Computed values

Ca3Cd2N (P-3m1) was studied in DFT-r2SCAN, where its magnetic moment per atom equals 0.00 μB/atom.
Sr2GaNbO6 (Fm-3m) was studied in DFT-r2SCAN, where its magnetic moment per atom equals 0.00 μB/atom.
Mg3Ni2AuH3 (Pmmm) was studied in DFT-PBE, where its magnetic moment per atom equals 0.00 μB/atom.
Cu2SiS3 (Imm2) was studied in DFT-HSE06, where its magnetic moment per atom equals 0.00 μB/atom.
Within DFT-r2SCAN, B5Mg4Ru3 (C2, No. 5) is found to have a magnetic moment per atom of 0.00 μB/atom.
LaOsSi (P4/nmm) was studied in DFT-r2SCAN, where its magnetic moment per atom equals 0.00 μB/atom.
Ac2CoLuO6 (R-3, No. 148) was studied in r²SCAN+U, where its magnetic moment per atom equals 0.00 μB/atom.
LiPdTl2 (Fm-3m, No. 225) was studied in DFT-r2SCAN, where its magnetic moment per atom equals 0.00 μB/atom.
Within DFT-r2SCAN, F15PrZr3 (R3m, No. 160) (remark: 4f moments left out) is found to have a magnetic moment per atom of 0.00 μB/atom.
Ag6MgSn (Fm-3m, No. 225) was studied in DFT-r2SCAN, where its magnetic moment per atom equals 0.00 μB/atom.
AsRaS3 (C2/m, No. 12) was studied in r²SCAN+rVV10, where its magnetic moment per atom equals 0.00 μB/atom.
Within DFT (LDA), C4N4S5Sc2 (C2/m, No. 12) is found to have a magnetic moment per atom of 0.00 μB/atom.
Within DFT-r2SCAN, LaCo5P3 (Cmcm) is found to have a magnetic moment per atom of 0.36 μB/atom.
Within DFT-HSE06, CuScTe2 (Fd-3m, No. 227) is found to have a magnetic moment per atom of 0.00 μB/atom.
Within r²SCAN+rVV10, BeF3Li (R-3, No. 148) is found to have a magnetic moment per atom of 0.00 μB/atom.
LiMg2Zr (P4/mmm) was studied in DFT-r2SCAN (remark: the magnetic order is undecided), where its magnetic moment per atom equals 0.23 μB/atom.